| Compound | Case | Method | Remark | Activation barrier ΔE‡ referenced to the molecule's most stable precursor state at the bond [eV] |
|---|---|---|---|---|
| amorphous Al2O3 | reaction Al-O + H2O → Al-OH + H-O of one molecule with one Al-O bond, at one 1.83 Å bond picked for a low transition state and for a low product, with the attacked Al bonded to 5 O, and the leaving O to 3 Al at angles of 118° and 148° to the bond | rev-vdW-DF2 on r²SCAN+rVV10 geometries | barely checked against measurements; a learned potential made the glass; other bonds change too; probably about 0.2 eV too low, to judge by coupled cluster on molecules; the search is unsure in glasses with a metal | 0.13 |